According to mTASK, Tl2NiCl5 (I4mm) has a magnetic moment of 0.1 Bohr magnetons per atom.